DFT results

Crystal, Space group, Theory, Remark, Result
Ge1 Si1 V1, No. 153, MACE-MPA-0 (machine-learned potential), -, V/N 13.6 Å³/atom
YLuSi2O7, C2, DFT (PBEsol), -, heat of formation -3.29 eV/atom
WMo3, Immm, DFT (PBEsol), without LO-TO splitting, highest Γ-point phonon frequency 268 cm-1
Bi1 Hf2 Sb1 Sc2, No. 107, TM, -, V/N 22.8 Å³/atom